## gaseous LuMe3, name: trimethyllutetium
ωB97M-V without VV10//ωB97X-D3(BJ) results
remark: not checked against measurements
mean electronic polarisability at zero frequency: 12.4 Å³

## gaseous TaCl4(NHtBu), name: (tert-butylamido)tetrachlorotantalum
ωB97M-V without VV10//ωB97X-D3(BJ) results
remark: not checked against measurements
mean electronic polarisability at zero frequency: 23.7 Å³

## gaseous Mo(C6H6)(CO)2, name: (benzene)dicarbonylmolybdenum
ωB97M-V without VV10//ωB97X-D3(BJ) results
remark: not checked against measurements
mean electronic polarisability at zero frequency: 20.5 Å³

## gaseous AlCl2(NH2), name: amidodichloroaluminium
ωB97M-V without VV10//ωB97X-D3(BJ) results
remark: not checked against measurements
mean electronic polarisability at zero frequency: 8.88 Å³

## gaseous ZrH3Cl, name: chlorotrihydridozirconium
ωB97M-V without VV10//ωB97X-D3(BJ) results
remark: not checked against measurements
mean electronic polarisability at zero frequency: 9.29 Å³

## gaseous AsBr, name: arsenic monobromide
ωB97M-V without VV10//ωB97X-D3(BJ) results
remark: not checked against measurements
mean electronic polarisability at zero frequency: 7.98 Å³

## gaseous LaH(vinyl)2, name: hydridodivinyllanthanum
ωB97M-V without VV10//ωB97X-D3(BJ) results
remark: not checked against measurements
mean electronic polarisability at zero frequency: 15.0 Å³

## gaseous GeMe2(iPr), name: isopropyldimethylgermanium
ωB97M-V without VV10//ωB97X-D3(BJ) results
remark: not checked against measurements
mean electronic polarisability at zero frequency: 14.9 Å³

## gaseous CoMe, name: methylcobalt
ωB97M-V without VV10//ωB97X-D3(BJ) results
remark: not checked against measurements
mean electronic polarisability at zero frequency: 8.63 Å³

## gaseous RhClBr, name: bromochlororhodium
ωB97M-V without VV10//ωB97X-D3(BJ) results
remark: not checked against measurements
mean electronic polarisability at zero frequency: 11.5 Å³

## gaseous Mo(PF3)5, name: pentakis(trifluorophosphine)molybdenum
ωB97M-V without VV10//ωB97X-D3(BJ) results
remark: not checked against measurements
mean electronic polarisability at zero frequency: 24.0 Å³

## gaseous LaOF, name: fluorooxolanthanum
ωB97M-V without VV10//ωB97X-D3(BJ) results
remark: not checked against measurements
mean electronic polarisability at zero frequency: 5.93 Å³

## gaseous GeMe(vinyl), name: methyl(vinyl)germanium
ωB97M-V without VV10//ωB97X-D3(BJ) results
remark: not checked against measurements
mean electronic polarisability at zero frequency: 11.3 Å³

## gaseous Fe(CO)4(SMe2), name: tetracarbonyl(dimethyl sulfide)iron
ωB97M-V without VV10//ωB97X-D3(BJ) results
remark: not checked against measurements
mean electronic polarisability at zero frequency: 20.2 Å³

## gaseous RhCl(CO), name: carbonylchlororhodium
ωB97M-V without VV10//ωB97X-D3(BJ) results
remark: not checked against measurements; a ground state's spin is unsure
mean electronic polarisability at zero frequency: 9.64 Å³

## gaseous Mg(NH2)(NEt2), name: amido(diethylamido)magnesium
ωB97M-V without VV10//ωB97X-D3(BJ) results
remark: not checked against measurements
mean electronic polarisability at zero frequency: 14.2 Å³